Calculated properties

According to r²SCAN+U, V2(SO4)3 (vanadium(III) sulfate) (space group P21/c) has a largest atomic moment of 1.57 μB, a magnetisation of 0.22 T and a lead of parallel spins over the best other order of 1 meV per magnetic atom.
At the r²SCAN level, Ca2SnIrO6 (space group P21/c) shows a largest atomic moment of 0.45 μB, a magnetisation of 0.00 T and a lead of parallel spins over the best other order of -8 meV per magnetic atom.
According to r²SCAN, TiCoGe (space group P-62m) has a largest atomic moment of 1.17 μB, a magnetisation of 0.00 T, a size of the spin polarisation at Fermi level of 0.00 % and a lead of parallel spins over the best other order of -81 meV per magnetic atom.
At the r²SCAN level, Fe13Ga3 (space group Pm-3m) shows a largest atomic moment of 2.79 μB, a magnetisation of 2.01 T, a size of the spin polarisation at Fermi level of 48 % and a lead of parallel spins over the best other order of 111 meV per magnetic atom.
As measured, Mn2P (P-62m) has an ordered moment of 0.02 μB (hexagonal, for Mn, 4.2 K, Mn I site). At the r²SCAN level, hexagonal dimanganese phosphide (remark: the magnetic order is undecided) shows a largest atomic moment of 3.47 μB, a magnetisation of 1.29 T, a size of the spin polarisation at Fermi level of 33 % and a lead of parallel spins over the best other order of -26 meV per magnetic atom.
At the r²SCAN level, CuVF6 (space group P-1) shows a largest atomic moment of 0.75 μB and a magnetisation of 0.00 T.
At the r²SCAN+U level, Bi2CoMnO6 (space group C2/c) shows a largest atomic moment of 2.75 μB, a magnetisation of 0.59 T and a lead of parallel spins over the best other order of 7 meV per magnetic atom.
According to r²SCAN, Ca4GdBi3 (space group P-31m) has a largest atomic moment of 7.49 μB, a magnetisation of 0.01 T, a size of the spin polarisation at Fermi level of 0.00 % and a lead of parallel spins over the best other order of -8 meV per magnetic atom.